Simulation summary

PBEsol gives F8PbSn3 (Pm-3m, cubic) (remark: doubtful: the cell and its end members may not have kept one structure) an excess enthalpy over a mechanical mixture of Fm-3m PbF2 and Fm-3m SnF2 of 0.296 meV atom⁻¹.